Relaxed structures from a DFT study of a Ga vacancy near the interface of Si3N4 on the polar faces of Al0.25Ga0.75N

They can include metastable forms and reference structures, such as a clean host or a free molecule. Learned potentials proposed many of the starting structures, and made any amorphous part.

A periodic cell (Al40Ga109H42N292Si100, charge +1), relaxed in HSE06:
583
Lattice="11.0371 11.4701 0 -11.9201 11.4701 0 -0.3003 -0.2072 23.7841" pbc="T T T"
H -4.2 10.304 0.019
H 7.422 10.251 0.059
N 0.032 6.619 0.533
N 9.752 12.647 0.504
N -1.726 12.663 0.469
N -0.418 18.096 0.561
N -2.31 4.397 0.683
N -2.755 15.869 0.68
N 0.744 3.505 0.843
N 2.119 8.888 0.838
N -0.921 9.672 0.821
N -7.186 11.062 0.773
N 4.304 11.067 0.767
N -4.937 13.437 0.8
N 6.55 13.435 0.812
N -8.101 14.165 0.836
N 3.387 14.178 0.83
N 0.307 14.982 0.834
N -5.838 16.484 0.767
N 5.642 16.486 0.766
N -3.181 7.362 0.918
N -6.246 8.035 0.92
N 5.25 8.032 0.931
N 1.659 20.365 0.894
N -1.373 21.11 0.915
N 3.09 5.792 0.964
N -4.016 10.41 1.004
N -10.303 11.85 1.024
N 1.193 11.876 0.952
N 2.649 17.27 0.97
N -3.614 18.826 0.953
N 7.491 10.395 1.055
Ga -3.183 13.957 1.235
Ga 8.302 13.953 1.247
Ga -1.346 7.849 1.328
Al -2.234 10.961 1.31
Al -0.039 13.139 1.349
Al 0.397 1.666 1.377
Ga -0.532 4.862 1.394
Ga -3.651 5.564 1.44
Al 4.755 6.255 1.448
Ga 1.78 7.041 1.368
Al 0.833 10.18 1.414
Al 9.264 10.948 1.39
Ga -5.391 11.731 1.42
Ga 6.1 11.721 1.409
Ga -8.567 12.343 1.446
Ga 2.919 12.357 1.429
Ga -6.243 14.645 1.39
Ga 5.242 14.649 1.395
Ga -0.972 16.328 1.399
Ga 1.333 18.507 1.403
Ga -1.799 19.287 1.434
Ga 2.571 4.08 1.458
Ga -4.499 8.621 1.542
Ga -7.59 9.318 1.508
Ga 3.895 9.32 1.485
Ga 2.131 15.557 1.46
Ga -4.095 17.029 1.452
Al 4.314 17.729 1.456
Al 0.369 21.629 1.5
Ga 6.993 8.601 1.587
N -2.258 10.927 3.229
N -3.138 13.969 3.245
N 0.347 1.743 3.299
N -0.519 4.835 3.31
N -1.383 7.832 3.29
N 0.853 10.066 3.322
N 9.241 10.893 3.329
N -0.088 13.212 3.265
N 8.351 13.964 3.264
N -0.965 16.297 3.302
N 2.563 4.038 3.406
N -3.653 5.535 3.365
N 4.808 6.313 3.369
N 1.722 7.103 3.367
N -7.596 9.312 3.437
N 3.884 9.313 3.412
N -5.405 11.661 3.37
N 6.086 11.655 3.37
N -8.448 12.401 3.4
N 3.05 12.416 3.377
N -6.279 14.766 3.35
N 5.22 14.779 3.357
N 2.13 15.515 3.408
N -4.122 16.986 3.376
N 4.387 17.789 3.376
N 1.281 18.575 3.386
N -1.885 19.252 3.424
N 0.357 21.509 3.432
N -4.535 8.604 3.451
N 6.936 8.587 3.5
Ga -2.279 4.276 3.947
Al 3.024 5.815 3.909
Ga -0.939 9.64 3.923
Ga -10.253 11.897 3.939
Ga 1.24 11.906 3.905
Ga -1.826 12.702 3.931
Ga -4.929 13.47 3.915
Ga 6.552 13.468 3.92
Ga -2.718 15.739 3.933
Al 2.597 17.291 3.924
Ga 0.794 3.513 3.971
Ga -0.043 6.6 3.988
Ga -3.152 7.333 3.973
Al -6.266 8.068 4.015
Al 5.183 8.061 4.003
Al 2.126 8.844 3.988
Ga -4.03 10.426 3.963
Ga 7.44 10.416 3.977
Ga -7.14 11.13 4.042
Ga 4.337 11.133 4.024
Ga 9.654 12.7 3.962
Ga -8.032 14.206 3.987
Ga 3.458 14.217 3.984
Ga 0.354 14.979 3.963
Al -5.862 16.498 3.96
Al 5.648 16.515 3.972
Al 1.689 20.3 4.027
Ga -1.418 21.015 4.038
Ga -0.476 18.036 4.09
Ga -3.663 18.744 4.149
N 2.982 5.831 5.84
N -5.844 16.496 5.844
N -1.374 1.214 5.919
N 0.771 3.531 5.929
N -2.22 4.291 5.9
N -5.349 5.027 5.859
N -0.037 6.551 5.941
N -3.14 7.355 5.911
N -6.274 8.123 5.897
N 5.153 8.115 5.882
N -9.303 8.847 5.93
N 2.154 8.842 5.891
N -0.948 9.647 5.876
N 7.427 10.413 5.936
N -4.056 10.451 5.917
N -10.245 11.901 5.923
N 1.255 11.911 5.882
N -1.831 12.697 5.886
N -4.935 13.424 5.891
N 6.554 13.405 5.901
N -8.035 14.208 5.931
N 3.459 14.209 5.928
N 0.338 14.966 5.918
N -2.68 15.792 5.884
N 2.613 17.299 5.851
N -0.338 17.907 5.947
N -7.109 11.124 5.995
N 4.365 11.118 5.978
N -1.413 20.991 6.184
Ga 6.943 8.587 6.443
Ga -4.063 17.098 6.381
Ga -2.724 2.51 6.518
Ga 2.566 4.044 6.521
Al -0.493 4.798 6.526
Ga -3.595 5.555 6.496
Ga -6.676 6.309 6.51
Ga 4.751 6.302 6.497
Al 1.714 7.087 6.484
Ga -1.366 7.872 6.53
Ga -4.493 8.642 6.502
Al -7.563 9.356 6.532
Al 3.873 9.364 6.516
Ga 0.825 10.137 6.54
Ga -2.27 10.916 6.535
Al -5.367 11.681 6.527
Al 6.089 11.669 6.531
Ga -0.056 13.185 6.541
Ga -3.164 13.98 6.492
Ga -6.254 14.716 6.52
Ga 5.229 14.719 6.527
Ga 2.124 15.519 6.499
Al -0.916 16.278 6.479
Al 1.291 18.527 6.463
Ga 0.394 1.736 6.584
Ga -10.566 10.134 6.644
Ga 9.136 10.99 6.621
Ga -8.462 12.429 6.57
Ga 3.006 12.429 6.554
N -1.974 19.908 6.823
N -1.904 19.775 8.094
N -4.065 17.067 8.343
N -0.48 4.795 8.423
N -3.643 5.563 8.433
N 1.73 7.097 8.376
N -4.52 8.633 8.448
N 6.949 8.636 8.391
N -7.533 9.337 8.423
N 3.921 9.334 8.405
N -5.37 11.694 8.433
N 6.095 11.69 8.433
N -3.157 13.983 8.437
N -0.923 16.242 8.397
N 1.334 18.591 8.375
N -2.726 2.528 8.458
N 2.621 4.016 8.483
N -6.626 6.32 8.476
N 4.83 6.322 8.455
N -1.367 7.915 8.472
N 0.848 10.188 8.514
N -2.262 10.919 8.488
N 9.195 10.991 8.539
N -8.468 12.495 8.533
N 2.983 12.472 8.519
N -0.021 13.159 8.519
N -6.27 14.771 8.478
N 5.195 14.757 8.488
N 2.176 15.482 8.473
N 0.43 1.714 8.553
N -10.559 10.238 8.585
Ga -3.627 18.846 8.921
Ga -2.274 4.333 9.036
Ga -0.034 6.61 9.026
Ga -3.156 7.367 9.018
Al -6.234 8.095 9.034
Al 5.215 8.093 9.003
Ga -2.723 15.789 8.983
Al -5.8 16.523 9.01
Ga -0.299 17.921 8.992
Ga -1.389 1.309 9.14
Ga 0.856 3.538 9.143
Al -5.355 5.033 9.053
Ga 3.026 5.823 9.086
Ga -9.278 8.871 9.144
Ga 2.152 8.858 9.106
Ga -4.042 10.414 9.083
Ga 7.415 10.425 9.091
Ga -7.147 11.146 9.069
Ga 4.305 11.137 9.061
Ga -1.831 12.708 9.096
Ga -4.93 13.477 9.081
Ga 6.539 13.477 9.094
Al 3.463 14.227 9.095
Al -7.999 14.252 9.103
Ga 0.425 14.95 9.12
Ga 2.634 17.271 9.086
Ga -0.916 9.697 9.188
Al 1.28 11.916 9.161
Al -10.154 11.979 9.206
Ga -1.295 21.354 9.228
N -3.523 18.887 10.823
N -5.343 5.004 10.947
N -0.01 6.649 10.949
N -3.128 7.388 10.926
N -6.257 8.092 10.921
N 5.23 8.094 10.89
N -2.718 15.799 10.91
N -5.761 16.497 10.906
N -0.461 18.144 10.871
N -2.277 4.324 10.957
N 2.979 5.855 11.032
N -4.039 10.419 11.046
N 7.436 10.419 11.044
N -7.202 11.061 11.009
N 4.271 11.051 10.999
N -1.846 12.774 11.039
N 3.465 14.24 10.996
N -7.996 14.259 11.003
N 2.529 17.319 11.029
N -1.402 1.32 11.074
N 0.831 3.513 11.137
N -9.281 8.821 11.095
N 2.186 8.812 11.072
N 1.25 11.926 11.083
N -10.211 11.952 11.12
N -4.872 13.464 11.05
N 6.601 13.456 11.063
N 0.383 14.978 11.112
N -0.915 9.762 11.208
N -1.345 21.261 11.2
Ga -0.505 4.879 11.535
Ga 4.8 6.278 11.541
Ga 6.998 8.6 11.534
Ga -0.952 16.342 11.496
Ga -4.03 17.116 11.535
Al -2.694 2.598 11.589
Ga -3.612 5.63 11.589
Ga -6.685 6.279 11.562
Ga -1.374 7.908 11.606
Ga -4.483 8.604 11.569
Al -7.527 9.279 11.617
Al 3.935 9.267 11.591
Ga 6.021 11.647 11.595
Ga -5.439 11.65 11.593
Al -0.084 13.183 11.637
Al -3.125 14.06 11.555
Ga -6.226 14.724 11.621
Ga 5.229 14.704 11.632
Ga -1.804 19.406 11.578
Al 0.365 1.733 11.671
Al 1.676 7.08 11.675
Ga 3.035 12.441 11.701
Ga -8.413 12.464 11.718
Al 1.245 18.558 11.665
Ga 2.617 4.075 11.786
Ga -2.34 11.036 11.753
Ga 9.122 11.058 11.774
Ga 2.171 15.532 11.78
Ga -10.501 10.145 11.889
Ga 0.948 10.122 11.867
H 0.234 1.514 13.243
H -0.199 12.988 13.214
H -8.173 12.619 13.301
H 3.265 12.595 13.281
N -2.539 2.958 13.391
N 5.027 6.101 13.439
N 6.986 8.271 13.414
N -5.816 11.498 13.422
N 5.658 11.504 13.426
N -2.964 14.427 13.359
N -1.11 16.686 13.416
N -3.819 17.256 13.445
N -0.68 5.206 13.459
N -3.399 5.777 13.501
N -6.467 6.11 13.456
N 1.392 7.162 13.545
N -1.486 7.819 13.497
N -4.497 8.282 13.453
N 4.062 8.688 13.539
N 0.947 18.639 13.527
N -1.924 19.297 13.462
N -7.416 8.696 13.558
N 2.954 4.29 13.659
N -6.338 14.623 13.722
N 5.132 14.614 13.732
N 2.51 15.759 13.654
N -9.903 9.84 13.817
N 1.576 9.84 13.812
N -2.893 11.485 13.8
N 8.584 11.482 13.804
H -0.446 16.019 13.843
H -0.016 4.541 13.884
Si -2.324 4.577 13.939
H 4.27 9.62 13.932
H -5.371 14.875 13.949
H 6.102 14.869 13.946
Si -2.756 16.047 13.898
Si -3.081 7.418 14.012
Si -5.985 7.618 14.045
Si 5.492 7.615 14.025
H -7.21 9.625 13.959
Si -3.519 18.891 13.987
Si -0.214 6.847 14.118
Si -0.655 18.321 14.102
Si -7.364 16.128 14.213
Si 4.109 16.129 14.218
H 0.455 2.654 14.311
Si 2.384 8.353 14.309
H 0.01 14.131 14.294
Si 1.946 19.822 14.311
H -2.154 10.995 14.354
H 9.322 10.994 14.363
Si -6.309 12.83 14.447
Si -4.516 11.204 14.489
Si 6.958 11.205 14.49
Si 5.17 12.831 14.46
Si -3.072 13.209 14.551
Si 8.403 13.211 14.574
N 0.56 3.397 15.01
N 0.111 14.88 14.988
Si 2.179 3.914 15.126
Si -10.579 10.611 15.116
Si 0.898 10.611 15.109
N -4.65 12.875 15.138
Si 1.732 15.385 15.12
N 6.825 12.867 15.153
N -10.389 12.281 15.382
N 1.083 12.284 15.376
N -0.805 10.658 15.529
N -1.246 22.13 15.529
N -2.27 4.323 15.603
N -2.708 15.808 15.564
N 5.69 7.664 15.736
N -3.015 7.862 15.716
N -8.546 14.221 15.703
N 2.925 14.223 15.702
N -3.457 19.333 15.693
N -1.372 1.846 15.766
N -5.79 7.663 15.754
N -4.888 10.19 15.786
N 6.589 10.186 15.781
N -7.255 11.952 15.765
N 4.219 11.954 15.767
N -1.815 13.322 15.753
N -0.387 6.793 15.868
N -7.218 16.314 15.944
N 4.253 16.315 15.948
N -0.834 18.267 15.851
Si -0.855 3.466 16.029
N -8.673 8.05 15.998
N 2.81 8.053 15.997
Si -1.302 14.943 16.009
Si -0.092 0.815 16.139
Si -0.541 12.285 16.134
Si -8.89 12.661 16.143
Si 2.58 12.662 16.141
H -2.432 5.109 16.216
H -2.883 16.589 16.18
N 1.497 16.733 16.248
N 1.945 5.261 16.253
Si -4.444 8.599 16.292
Si 7.034 8.596 16.285
Si -7.108 7.937 16.745
Si 4.374 7.936 16.737
N -10.201 10.02 16.747
N 1.283 10.027 16.745
Si -2.121 19.058 16.741
Si -1.674 7.586 16.752
Si -6.21 10.875 16.776
Si 5.267 10.874 16.774
Si -7.385 14.823 16.841
Si 4.085 14.824 16.843
H -5.505 13.534 16.93
H 5.969 13.539 16.931
Si 0.49 5.756 17.009
Si 0.041 17.229 17.001
Si 3.438 5.402 17.055
Si -0.369 10.204 17.149
Si 2.989 16.874 17.055
Si -0.813 21.673 17.15
Si -8.973 9.164 17.447
Si 2.508 9.165 17.443
N -7.242 9.584 17.371
N 4.242 9.581 17.37
N -0.408 4.218 17.472
N -0.863 15.694 17.456
N -6.233 13.837 17.581
N 5.239 13.838 17.58
H -4.669 6.054 17.695
H -5.118 17.528 17.695
N -1.18 8.919 17.79
N -9.328 12.835 17.786
N 2.143 12.839 17.784
N -1.632 20.389 17.782
N -0.146 0.318 17.86
N -2.078 6.433 17.944
N 4.054 6.711 17.947
N -0.592 11.791 17.855
N -2.527 17.907 17.934
N -4.403 8.776 18.006
N 7.077 8.774 18
N -5.082 11.598 18.034
N 6.395 11.597 18.03
N 3.602 18.183 17.95
N 3.495 4.013 18.059
N 3.045 15.486 18.058
H -9.889 12.1 18.188
H 1.59 12.1 18.189
N 0.6 6.75 18.441
N 0.151 18.225 18.435
H -3.185 13.619 18.533
H 8.292 13.62 18.55
Si -3.996 17.469 18.648
Si -3.55 5.997 18.65
Si -4.117 10.368 18.733
Si 7.361 10.367 18.729
Si -9.245 14.207 18.798
Si 2.226 14.21 18.797
Si -1.418 3.895 18.908
Si -1.864 15.366 18.9
N -1.827 2.214 18.979
Si -6.024 12.757 19.013
Si 5.453 12.757 19.009
N -2.273 13.685 18.972
N -3.125 4.434 19.202
Si -0.913 6.516 19.23
N -9.374 8.847 19.182
N 2.106 8.849 19.18
N -3.571 15.906 19.196
Si -1.362 17.989 19.225
Si -1.118 0.687 19.277
N 8.97 10.678 19.349
Si -1.561 12.16 19.273
N -2.506 10.677 19.352
Si -1.375 9.301 19.489
Si -1.821 20.77 19.484
Si -4.982 8.129 19.568
Si 6.495 8.129 19.565
Si 4.269 6.283 19.671
Si 3.824 17.755 19.672
N 1.304 3.031 19.832
Si 1.599 7.268 19.787
N -6.943 11.406 19.812
N 4.533 11.409 19.809
N 0.855 14.509 19.827
Si 1.151 18.74 19.788
N -0.547 4.981 19.936
N -0.995 16.454 19.927
N -8.102 13.763 19.977
N 3.372 13.768 19.974
N -6.504 16.379 20.033
N 4.975 16.381 20.029
N 2.56 5.864 20.125
N -3.986 6.864 20.099
N -6.589 7.93 20.118
N 4.889 7.931 20.117
N 2.112 17.338 20.126
N -4.429 18.336 20.099
N -1.587 7.777 20.172
N -4.843 9.756 20.171
N 6.636 9.756 20.168
N -5.525 13.959 20.227
N 5.952 13.959 20.224
N -2.037 19.249 20.169
Si -4.379 4.06 20.295
Si -4.82 15.531 20.294
N -0.03 9.891 20.438
Si -9.765 10.064 20.42
Si 1.713 10.067 20.419
N -9.785 11.79 20.356
N 1.692 11.794 20.354
N -0.473 21.361 20.429
Si 1.124 4.659 20.472
Si 0.675 16.136 20.473
Si 4.776 9.742 20.649
Si -7.028 14.838 20.617
Si 4.448 14.841 20.612
Si -6.699 9.741 20.652
Si -8.152 12.201 20.654
Si 3.324 12.206 20.651
Si 1.124 1.597 20.907
Si 0.682 13.074 20.903
H -0.831 22.169 20.95
N -0.494 0.931 21.002
H -0.387 10.703 20.955
N -0.936 12.408 20.995
Si -2.793 7.372 21.32
Si -3.239 18.846 21.325
N 0.69 7.356 21.401
H 0.144 8.216 21.353
N 0.24 18.835 21.404
H -0.306 19.693 21.351
N -8.344 9.887 21.516
N 3.133 9.89 21.514
Si -4.222 10.089 21.77
Si 7.247 10.088 21.773
N -4.138 4.32 22.036
N -3.551 11.743 22.018
N 7.927 11.738 22.033
N -4.58 15.795 22.034
N 0.766 4.816 22.187
N -1.941 6.021 22.213
N -3.286 8.738 22.178
N 8.185 8.74 22.189
N 0.318 16.303 22.188
N -2.386 17.501 22.22
N -5.954 10.145 22.256
N 5.522 10.146 22.252
H -4.358 12.294 22.328
H 7.122 12.293 22.341
N -7.86 12.403 22.334
N 3.619 12.409 22.33
N -7.42 15.106 22.274
N 4.06 15.112 22.268
Si -1.671 1.238 22.385
N 1.658 2.281 22.404
N -1.378 3.017 22.397
H -6.02 6.137 22.4
H 5.45 6.135 22.402
Si -2.114 12.722 22.374
N 1.22 13.769 22.392
N -1.819 14.502 22.383
Si -0.175 6.229 22.492
Si -0.623 17.713 22.508
Si -2.529 4.396 22.692
Si -2.971 15.873 22.691
Si -7.436 10.819 22.805
Si 4.044 10.825 22.799
Si -6.165 16.214 22.795
Si 5.314 16.216 22.794
Si 0.361 3.336 22.902
Si -8.506 13.872 22.898
Si 2.973 13.881 22.893
Si -0.081 14.818 22.896
H 1.886 8.668 23.602
H -1.273 9.446 23.583
H -3.536 7.319 23.693
H -6.522 7.883 23.685
H 5.003 7.884 23.697
H -3.94 18.794 23.729
H 1.401 20.171 23.657
H -1.721 20.865 23.678
